r2SCAN predicts that La₂RuAl₃ in P6₃/mmc, #194 (remark: metallic, and in good metals electrons carry most of the heat) has a Pugh's ratio B/G of 1.74, a longitudinal sound velocity v_L of 4.94 km/s, a transverse acoustic velocity of 2.82 km/s, a Debye sound velocity v_D of 3.13 km/s, a Debye temperature (Θ_D) of 337 K and a minimum lattice thermal conductivity κ_min of 0.77 W m-1 K-1.

r2SCAN gives BaMg₂Zn₂Ge₂ in R-3m, #166 (remark: metallic, and in good metals electrons carry most of the heat) a Pugh's ratio B/G of 1.84, a longitudinal sound velocity v_L of 4.11 km/s, a transverse acoustic velocity of 2.31 km/s, a Debye sound velocity v_D of 2.57 km/s, a Debye temperature (Θ_D) of 274 K and a minimum lattice thermal conductivity κ_min of 0.62 W m-1 K-1.

r2SCAN gives LiSrB₃S₆ in Cc, #9 a Pugh's ratio B/G of 2.35, a longitudinal sound velocity v_L of 4.21 km/s, a transverse acoustic velocity of 2.19 km/s, a Debye sound velocity v_D of 2.46 km/s, a Debye temperature (Θ_D) of 264 K and a minimum lattice thermal conductivity κ_min of 0.63 W m-1 K-1.

r2SCAN+rVV10 gives Ca₅Sb₄ in Cmce, #64 a Pugh's ratio B/G of 2.00, a longitudinal sound velocity v_L of 4.11 km/s, a transverse acoustic velocity of 2.25 km/s, a Debye sound velocity v_D of 2.51 km/s, a Debye temperature (Θ_D) of 240 K and a minimum lattice thermal conductivity κ_min of 0.49 W m-1 K-1.